Crystal; System; Functional; Remark; Gibbs energy of the first transition state relative to the separated reactants (Ga-O forms and Ga-P breaks, 25 °C) [kJ/mol]
aqueous Ga-P scission with OH⁻ as the etching species (Ga(OH)2(H2O)-PH2 cluster for GaP); 4 further explicit waters, etchant at 1 mol/L, hydrolysis; ωB97M-V/SMD//B3LYP-D4; "this method missed its lab check; the vibrations don't confirm a saddle; includes the metal's uptake of water; the metal may hold too few waters"; 36.0